Calculated properties

At the HSE level, Ag2PbMnF8 (space group P2/m) shows a theoretical bandgap of 2.21 eV.
According to r²SCAN, Hf2Ru3Ir3 (space group Pmmm) has a hafnium 5d occupation number per atom of 3.0, an occupied Hf 5d band center relative to the Fermi level of -3.00 eV, a ruthenium 4d occupation number per atom of 7.3, an occupied Ru 4d band center relative to the Fermi level of -2.39 eV, an iridium 5d occupation number per atom of 7.9 and an occupied Ir 5d band center relative to the Fermi level of -3.07 eV.
At the r²SCAN level, YSc2Ir3 (space group P4/mmm) shows an elastic stiffness constant C11 of 246 GPa, an elastic stiffness constant C12 of 90.5 GPa, an elastic stiffness constant C13 of 145 GPa, an elastic stiffness constant C33 of 229 GPa, an elastic stiffness constant C44 of 73.6 GPa and an elastic stiffness constant C66 of 70.8 GPa.
According to HSE, Pu2H5 (space group I41/amd) has a theoretical bandgap of 0.00 eV.
At the r²SCAN level, Cu5SnO4(BO3)2 (space group P21/c) shows a net spin moment of 0.06 μB per atom.
According to r2SCAN+U, ZnPuF5 (space group C2/c) has an absolute local spin moment on Pu including SOC of 4.20 μB.
At the r²SCAN level, Sc2(SO3)3 (space group P63/m) shows an electric field gradient (EFG) Vzz at scandium nuclei of -0.60 ×10²¹ V/m², a Sc-site field-gradient asymmetry parameter of 0.00, an abs(CQ) for Sc of 3.18 MHz, a highest nuclear quadrupole resonance frequency of scandium of 0.681 MHz, an electric field gradient (EFG) Vzz at sulfur nuclei of -22.4 ×10²¹ V/m² and a S-site field-gradient asymmetry parameter of 0.04.
At the r2SCAN+rVV10 level, CdSnSbP (space group I212121) shows an average Bader volume of Cd of 23.8 Å3, an average Bader volume of Sn of 26.4 Å3, an average Bader volume of Sb of 37.9 Å3 and an average Bader volume of P of 29.8 Å3.